Simulation summary

With r2SCAN+rVV10 shifted to the HSE06 gap, we obtain for As3 Ge2 Si1 (C2/m) a computed energy difference ΔE (absorption onset minus band gap) of 0.38 eV, a direct absorption onset at α = 10 μm⁻¹ of 2.29 eV, a direct absorption coefficient at 589 nm of 6.1 per μm and a theoretical maximum power conversion efficiency of a 0.5 μm thick solar cell from direct absorption of 21.9 %.
With r2SCAN shifted to the HSE06 gap, we obtain for BaOs2O6 (P-31m) a computed energy difference ΔE (absorption onset minus band gap) of 0.36 eV, a direct absorption onset at α = 10 μm⁻¹ of 2.69 eV, a direct absorption coefficient at 589 nm of 0.00 per μm and a theoretical maximum power conversion efficiency of a 0.5 μm thick solar cell from direct absorption of 11.3 %.
Calculations on Ba2 Pu1 S6 (P4_2/nmc) with r2SCAN+rVV10 shifted to the HSE06 gap yield a computed energy difference ΔE (absorption onset minus band gap) of 0.10 eV, a direct absorption onset at α = 10 μm⁻¹ of 2.06 eV, a direct absorption coefficient at 589 nm of 11 per μm and a theoretical maximum power conversion efficiency of a 0.5 μm thick solar cell from direct absorption of 27.5 %.
Calculations on Ca1 Cl2 Cu2 O4 Sr2 (I4/mmm) with r2SCAN shifted to the HSE06 gap yield a computed energy difference ΔE (absorption onset minus band gap) of 0.93 eV, a direct absorption onset at α = 10 μm⁻¹ of 3.47 eV, a direct absorption coefficient at 589 nm of 0.00 per μm and a theoretical maximum power conversion efficiency of a 0.5 μm thick solar cell from direct absorption of 1.0 %.